{"formula": "C12H10N2NiO4", "sg": "C2/c", "xc": "r2SCAN+rVV10", "second-order elastic constant C46 [GPa]": -2.6}
{"formula": "WMo2", "sg": "P-1, #2", "xc": "DFT (r2SCAN)", "second-order elastic constant C44 [GPa]": 137, "second-order elastic constant C55 [GPa]": 152, "second-order elastic constant C66 [GPa]": 153, "second-order elastic constant C14 [GPa]": 0.3, "second-order elastic constant C15 [GPa]": 0.1, "second-order elastic constant C16 [GPa]": -0.1}
{"formula": "Ca6MgNi", "sg": "R-3m, #166", "xc": "DFT (r2SCAN)", "second-order elastic constant C11 [GPa]": 26.7, "second-order elastic constant C12 [GPa]": 20.9, "second-order elastic constant C13 [GPa]": 9.8, "second-order elastic constant C33 [GPa]": 41.4, "second-order elastic constant C44 [GPa]": 10.3, "second-order elastic constant C14 [GPa]": 1.9}
{"formula": "Pt2Ag2Au5", "sg": "P-1, #2", "xc": "DFT (r2SCAN)", "second-order elastic constant C45 [GPa]": 2.6, "second-order elastic constant C46 [GPa]": 10.9, "second-order elastic constant C56 [GPa]": 0.2}
{"formula": "C34H30N2NiO12", "sg": "P-1, #2", "xc": "r2SCAN+rVV10", "second-order elastic constant C11 [GPa]": 69.0, "second-order elastic constant C12 [GPa]": 33.8, "second-order elastic constant C13 [GPa]": 11.6, "second-order elastic constant C22 [GPa]": 39.7, "second-order elastic constant C23 [GPa]": 16.3, "second-order elastic constant C33 [GPa]": 30.2}
{"formula": "Y4Ni4Ga", "sg": "C2/m, #12", "xc": "DFT (r2SCAN)", "second-order elastic constant C46 [GPa]": -3.9}
{"formula": "BaPdAsO6", "sg": "P312, #149", "xc": "DFT (r2SCAN)", "second-order elastic constant C11 [GPa]": 198, "second-order elastic constant C12 [GPa]": 111, "second-order elastic constant C13 [GPa]": 60.4, "second-order elastic constant C33 [GPa]": 135, "second-order elastic constant C44 [GPa]": 35.0, "second-order elastic constant C15 [GPa]": -20.8}
{"formula": "Hf6RuSn2", "sg": "P-62m, #189", "xc": "DFT (r2SCAN)", "second-order elastic constant C11 [GPa]": 195, "second-order elastic constant C12 [GPa]": 101, "second-order elastic constant C13 [GPa]": 97.5, "second-order elastic constant C33 [GPa]": 168, "second-order elastic constant C44 [GPa]": 88.2}